HgSeTeZn [P3m1] / r2SCAN / volume: 29.1 Å³ per atom